Computed values

According to r2SCAN+D3(BJ), CTe2 (Pbcn) (remark: doubtful) has a harmonic average of the effective mass of holes over crystal directions of 0.394 m_0.

At the hybrid DFT (HSE06) level, CdGaSbTe (R3m) (remark: doubtful: it includes the strain energy of another functional's geometry) shows an E_f of -0.37 eV/atom.